transition-state theory on rev-vdW-DF2//r2SCAN+rVV10 gives (1-ethyl-1,4-cyclohexadiene)(ethylbenzene)ruthenium adsorbed on a full inhibitor layer of aniline (bound by aniline → C6H6N* + ½ H2; 1.9 per nm²), less one molecule per cell, on bare Ru(0001) (1.57 nm² cell) (remark: not checked against measurements; with estimated vibrations) an Arrhenius desorption activation energy of the intact molecule at 250 °C of 2.56 eV, a log10 k_des (k_des in s⁻¹) for desorption of the intact molecule at 150 °C of -13.3, a log10 k_des (k_des in s⁻¹) for desorption of the intact molecule at 250 °C of -7.5 and a log10 k_des (k_des in s⁻¹) for desorption of the intact molecule at 350 °C of -3.5.

transition-state theory on r2SCAN+rVV10 predicts that tricarbonyl(trimethylenemethane)ruthenium adsorbed on a full inhibitor layer of butylamine (bound by BuNH2 → C4H10N* + ½ H2; 5.6 per nm²), less one molecule per cell, on bare TiN(100) surface (1.78 nm² cell) (remark: not checked against measurements; its electronic state is in doubt; with estimated vibrations) has an Arrhenius desorption activation energy of the intact molecule at 250 °C of 0.65 eV, a log10(A_des / s⁻¹) for molecular desorption at 250 °C of 17.6, a log10 k_des (k_des in s⁻¹) for desorption of the intact molecule at 150 °C of 9.8, a log10 k_des (k_des in s⁻¹) for desorption of the intact molecule at 250 °C of 11.3 and a log10 k_des (k_des in s⁻¹) for desorption of the intact molecule at 350 °C of 12.3.

transition-state theory on rev-vdW-DF2//r2SCAN+rVV10 predicts that bis(ethylcyclopentadienyl)ruthenium adsorbed on a full inhibitor layer of 1,2,4-triazole (bound by triazole + OH* → C2H2N3* + H2O; 3.4 per nm²) on amorphous SiO2 surface with an OH density of 4.1 nm⁻² (1.45 nm² cell) (remark: not checked against measurements; one patch of a glass that a learned potential made; the slab has a lower form; with estimated vibrations) has an Arrhenius desorption activation energy of the intact molecule at 250 °C of 0.60 eV, a log10 k_des (k_des in s⁻¹) for desorption of the intact molecule at 150 °C of 11.1 and a log10 k_des (k_des in s⁻¹) for desorption of the intact molecule at 250 °C of 12.5.

transition-state theory on rev-vdW-DF2//r2SCAN+rVV10 gives MoO2Cl2 adsorbed on a full inhibitor layer of pyrrole (bound by pyrrole + OH* → C4H4N* + H2O; 2.7 per nm²) on amorphous Al2O3 surface with an OH density of 7.2 nm⁻² (1.11 nm² cell) (remark: not checked against measurements; one patch of a glass that a learned potential made; the slab has a lower form; with estimated vibrations) an Arrhenius desorption activation energy of the intact molecule at 400 °C of 0.97 eV, a log10 k_des (k_des in s⁻¹) for desorption of the intact molecule at 250 °C of 8.3, a log10 k_des (k_des in s⁻¹) for desorption of the intact molecule at 400 °C of 10.4 and a log10 k_des (k_des in s⁻¹) for desorption of the intact molecule at 550 °C of 11.8.

transition-state theory on r2SCAN+rVV10 predicts that Mo(CO)6 adsorbed on bare Mo(110) (1.12 nm² cell) (remark: the adsorbed molecule has a nearly broken bond) has an Arrhenius desorption activation energy of the intact molecule at 250 °C of 5.39 eV, a log10(A_des / s⁻¹) for molecular desorption at 250 °C of 20.0, a log10 k_des (k_des in s⁻¹) for desorption of the intact molecule at 150 °C of -44.3, a log10 k_des (k_des in s⁻¹) for desorption of the intact molecule at 250 °C of -32.0, a log10 k_des (k_des in s⁻¹) for desorption of the intact molecule at 350 °C of -23.7 and a log10 k_des (k_des in s⁻¹) for desorption of the intact molecule at 450 °C of -17.7.

transition-state theory on rev-vdW-DF2//r2SCAN+rVV10 gives bis(ethylcyclopentadienyl)ruthenium adsorbed on a full inhibitor layer of trimethoxy(propyl)silane (bound by Si(nPr)(OMe)3 → SiC5H13O2* + CH2O* + ½ H2; 2.0 per nm²), less one molecule per cell, on W (110), bare (1.48 nm² cell) (remark: not checked against measurements; the reference layer relaxed to a lower form; with estimated vibrations) an Arrhenius desorption activation energy of the intact molecule at 250 °C of 1.78 eV, a log10 k_des (k_des in s⁻¹) for desorption of the intact molecule at 150 °C of -2.6, a log10 k_des (k_des in s⁻¹) for desorption of the intact molecule at 250 °C of 1.5 and a log10 k_des (k_des in s⁻¹) for desorption of the intact molecule at 350 °C of 4.3.

transition-state theory on r2SCAN+rVV10 predicts that acetic acid adsorbed on amorphous TiO2 surface with an OH density of 4.1 nm⁻² (1.46 nm² cell) (remark: not checked against measurements; one patch of a glass that a learned potential made) has an Arrhenius desorption activation energy of the intact molecule at 250 °C of 1.25 eV, a log10(A_des / s⁻¹) for molecular desorption at 250 °C of 18.1, a log10 k_des (k_des in s⁻¹) for desorption of the intact molecule at 150 °C of 3.1, a log10 k_des (k_des in s⁻¹) for desorption of the intact molecule at 250 °C of 6.0, a log10 k_des (k_des in s⁻¹) for desorption of the intact molecule at 350 °C of 7.9 and a log10 k_des (k_des in s⁻¹) for desorption of the intact molecule at 450 °C of 9.3.

transition-state theory on ωB97M-V//r2SCAN+rVV10 gives H2 adsorbed on AlN(0001), with NH2 on three in four of the top Al atoms and NH3 on the rest, carrying the product of N-H* + MoO2Cl2 → N-MoO2Cl* + HCl (1.00 nm² cell) (remark: not checked against measurements; the polar slab has an unscreened field; the precursor's own reaction is doubtful; the reference surface relaxed to a lower form) an Arrhenius desorption activation energy of the intact molecule at 250 °C of 0.02 eV, a log10 k_des (k_des in s⁻¹) for desorption of the intact molecule at 150 °C of 12.3, a log10 k_des (k_des in s⁻¹) for desorption of the intact molecule at 250 °C of 12.4, a log10 k_des (k_des in s⁻¹) for desorption of the intact molecule at 350 °C of 12.4 and a log10 k_des (k_des in s⁻¹) for desorption of the intact molecule at 450 °C of 12.4.

transition-state theory on optB88-vdW//r2SCAN+rVV10 predicts that MoCl5 adsorbed on a full inhibitor layer of benzoic acid (bound by PhCOOH + NH2* → C7H5O2* + NH3; 4.3 per nm²) on amorphous Si3N4 with surface densities of 4.3 NH2 and 4.3 NH per nm² (1.16 nm² cell) (remark: not checked against measurements; one patch of a glass that a learned potential made; the slab has a lower form; with estimated vibrations) has an Arrhenius desorption activation energy of the intact molecule at 400 °C of 0.68 eV, a log10 k_des (k_des in s⁻¹) for desorption of the intact molecule at 250 °C of 10.0, a log10 k_des (k_des in s⁻¹) for desorption of the intact molecule at 400 °C of 11.5 and a log10 k_des (k_des in s⁻¹) for desorption of the intact molecule at 550 °C of 12.4.

transition-state theory on r2SCAN+rVV10 gives bis(ethylcyclopentadienyl)ruthenium adsorbed on a full inhibitor layer of butylphosphonic acid (bound by BuPO3H2 + OH* → PC4H10O3* + H2O; 5.6 per nm²), less one molecule per cell, on native copper oxide modeled as Cu2O(100) with 5.6 bridging OH nm⁻² (1.43 nm² cell) (remark: not checked against measurements; the reference layer relaxed to a lower form; with estimated vibrations) an Arrhenius desorption activation energy of the intact molecule at 250 °C of 0.62 eV, a log10(A_des / s⁻¹) for molecular desorption at 250 °C of 18.2, a log10 k_des (k_des in s⁻¹) for desorption of the intact molecule at 150 °C of 10.8 and a log10 k_des (k_des in s⁻¹) for desorption of the intact molecule at 250 °C of 12.3.

transition-state theory on rev-vdW-DF2//r2SCAN+rVV10 predicts that (cyclopentadienyl)tris(dimethylamido)hafnium adsorbed on a full inhibitor layer of 1,2,4-triazole (bound by triazole → C2H2N3* + ½ H2; 5.4 per nm²), less one molecule per cell, on bare Cu(111) (1.48 nm² cell) (remark: not checked against measurements; the inhibitors move aside, over an unknown barrier; with estimated vibrations) has an Arrhenius desorption activation energy of the intact molecule at 250 °C of 1.18 eV, a log10 k_des (k_des in s⁻¹) for desorption of the intact molecule at 150 °C of 5.4, a log10 k_des (k_des in s⁻¹) for desorption of the intact molecule at 250 °C of 8.1 and a log10 k_des (k_des in s⁻¹) for desorption of the intact molecule at 350 °C of 9.9.

transition-state theory on ωB97M-V//r2SCAN+rVV10 predicts that SiH4 adsorbed on H-capped germanium (100)-(2×1) surface, one H on each atom of the dimers (1.28 nm² cell) (remark: not checked against measurements) has an Arrhenius desorption activation energy of the intact molecule at 250 °C of 0.17 eV, a log10 k_des (k_des in s⁻¹) for desorption of the intact molecule at 150 °C of 11.7, a log10 k_des (k_des in s⁻¹) for desorption of the intact molecule at 250 °C of 12.1, a log10 k_des (k_des in s⁻¹) for desorption of the intact molecule at 350 °C of 12.4 and a log10 k_des (k_des in s⁻¹) for desorption of the intact molecule at 450 °C of 12.5.

transition-state theory on r2SCAN+rVV10 predicts that SnCl4 adsorbed on amorphous Si2N2O with 1.7 NH2, 3.4 OH and 3.4 NH per nm² (1.18 nm² cell) (remark: not checked against measurements; one patch of a glass that a learned potential made; the slab has a lower form) has an Arrhenius desorption activation energy of the intact molecule at 250 °C of 1.26 eV, a log10(A_des / s⁻¹) for molecular desorption at 250 °C of 18.4, a log10 k_des (k_des in s⁻¹) for desorption of the intact molecule at 150 °C of 3.3, a log10 k_des (k_des in s⁻¹) for desorption of the intact molecule at 250 °C of 6.2, a log10 k_des (k_des in s⁻¹) for desorption of the intact molecule at 350 °C of 8.2 and a log10 k_des (k_des in s⁻¹) for desorption of the intact molecule at 450 °C of 9.5.

transition-state theory on r2SCAN+rVV10 gives (dimethylamino)trimethylsilane adsorbed on monoclinic HfO2(001) (aminated, bridging NH2: 3.8 nm⁻², bridging OH: 3.8 nm⁻²) (1.06 nm² cell) (remark: not checked against measurements; the slab has a lower form) an Arrhenius desorption activation energy of the intact molecule at 250 °C of 0.61 eV, a log10(A_des / s⁻¹) for molecular desorption at 250 °C of 17.4, a log10 k_des (k_des in s⁻¹) for desorption of the intact molecule at 150 °C of 10.1, a log10 k_des (k_des in s⁻¹) for desorption of the intact molecule at 250 °C of 11.5, a log10 k_des (k_des in s⁻¹) for desorption of the intact molecule at 350 °C of 12.5 and a log10 k_des (k_des in s⁻¹) for desorption of the intact molecule at 450 °C of 13.1.

transition-state theory on HSE06-D3(BJ)//r2SCAN+rVV10 gives H2 adsorbed on a full inhibitor layer of acetic acid (bound by AcOH + OH* → C2H3O2* + H2O; 4.5 per nm²) on monoclinic ZrO2(-111), hydroxylated (4.5 bridging OH per nm²) (1.33 nm² cell) (remark: r2SCAN+rVV10 missed its lab check on layers' densities and losses) an Arrhenius desorption activation energy of the intact molecule at 250 °C of 0.12 eV, a log10 k_des (k_des in s⁻¹) for desorption of the intact molecule at 150 °C of 12.4, a log10 k_des (k_des in s⁻¹) for desorption of the intact molecule at 250 °C of 12.7, a log10 k_des (k_des in s⁻¹) for desorption of the intact molecule at 350 °C of 12.9 and a log10 k_des (k_des in s⁻¹) for desorption of the intact molecule at 450 °C of 13.0.

transition-state theory on optB88-vdW//r2SCAN+rVV10 predicts that MoCl5 adsorbed on a full inhibitor layer of acetylacetone (enol) (bound by Hacac → C5H7O2* + ½ H2; 2.4 per nm²), less one molecule per cell, on Pt (111), bare (1.67 nm² cell) (remark: not checked against measurements; its electronic state is in doubt; with estimated vibrations) has an Arrhenius desorption activation energy of the intact molecule at 400 °C of 2.29 eV, a log10 k_des (k_des in s⁻¹) for desorption of the intact molecule at 250 °C of -3.9, a log10 k_des (k_des in s⁻¹) for desorption of the intact molecule at 400 °C of 1.0 and a log10 k_des (k_des in s⁻¹) for desorption of the intact molecule at 550 °C of 4.1.